r2SCAN+rVV10//rev-vdW-DF2 gives CH₃CH₂C* dissociation to CH₃CHC* + H* at the (110) surface of molybdenum (remark: the same calculation in rev-vdW-DF2 missed its lab check) an ETS − EIS, with the adsorbed reactant as initial state of 0.42 eV.
rev-vdW-DF2 gives the reaction CCHCHCHCC* → CCHCHCHC* + C* on Ru(0001) (remark: this method missed its lab check) an ETS − EIS, with the adsorbed reactant as initial state of 0.91 eV.